Compound & Symmetry & Theory & Remark & Result \\
\hline
Y2TeH4 & R-3m, no. 166 & r2SCAN-L & doubtful & me* 1.21 mₑ \\
Ge5S4Te & R-3m & DFT (LDA) & doubtful: the gap is so narrow that the bands may be crossed or inverted & calculated band gap 0.02 eV \\